Calculations on Ti<sub>6</sub>GaSn (#200) with r2SCAN yield a fractional change in magnetic moment per fractional change in volume of 0.65 and a hydrostatic bulk modulus of 114 GPa.
Calculations on K<sub>3</sub>TcO<sub>4</sub> (#31) with r2SCAN yield a ΔH<sub>f</sub> of -1.71 eV/atom.
With r2SCAN+rVV10, we obtain for Zr<sub>3</sub>AsTe<sub>3</sub> (#11) a second-order elastic constant C<sub>11</sub> of 115 GPa, a second-order elastic constant C<sub>12</sub> of 55.4 GPa, a second-order elastic constant C<sub>13</sub> of 17.9 GPa, a second-order elastic constant C<sub>22</sub> of 115 GPa, a second-order elastic constant C<sub>23</sub> of 13.0 GPa and a second-order elastic constant C<sub>33</sub> of 150 GPa.
With r2SCAN, we obtain for HfV2 (I4122) an unscreened plasma energy of the conduction electrons of 1.73 eV, a minimum unscreened ħω_p over polarizations of 1.23 eV, a lowest-energy plasmon of 19.24 eV, a total solar absorptance of an opaque surface of 39 %, a visible transmittance T<sub>vis</sub> at a film thickness of 10 nm of 15 % and a spectral extent of optical hyperbolicity of 0.00 eV.
With r2SCAN, we obtain for CuRhGeS<sub>4</sub> (#74) a Ge 4p PDOS per atom integrated over occupied states of 2.1, a S 3p PDOS per atom integrated over occupied states of 4.5 and a mean energy of the filled sulfur 3p states measured from the valence band edge of -3.76 eV.
Calculations on SnIrTe<sub>4</sub> (#12) with r2SCAN+rVV10 yield a perceptual lightness L* of 78, a CIE 1976 a* coordinate of 0.00, a color parameter b* of 1 and a C*<sub>ab</sub> of 1.
With r2SCAN, we obtain for Bi2CdHfO6 (R3) a Hf 5d PDOS per atom integrated over occupied states of 1.7, a mean energy of the filled hafnium 5d states measured from the valence band edge of -3.21 eV, an O 2p PDOS per atom integrated over occupied states of 5.0 and a mean energy of the filled oxygen 2p states measured from the valence band edge of -2.36 eV.
With r2SCAN, we obtain for BaCuGa<sub>2</sub>Si (#44) a Ga 4p PDOS per atom integrated over occupied states of 2.4, a mean energy of the filled gallium 4p states measured from the Fermi level of -3.27 eV, a Si 3p PDOS per atom integrated over occupied states of 3.2 and a mean energy of the filled silicon 3p states measured from the Fermi level of -2.89 eV.